Calculated properties

Compound, Method, Result
interface of In0.0625Al0.9375N with In0.0625Al0.8125Ga0.125N on a (10−10) AlN substrate, HSE06 with spin–orbit coupling, conduction-band edge of the second layer above that of the first layer -0.157 eV; computed band gap E_g of the first layer 5.039 eV; computed band gap E_g of the second layer 4.777 eV
interface of Cd0.875Mg0.125Te with Hg0.625Zn0.125Mg0.25Te on a (110) CdTe substrate, HSE06 with spin–orbit coupling, conduction-band edge of the second layer above that of the first layer -0.647 eV; valence-band edge of the first layer above that of the second layer -0.242 eV; computed band gap E_g of the first layer 1.447 eV; computed band gap E_g of the second layer 0.558 eV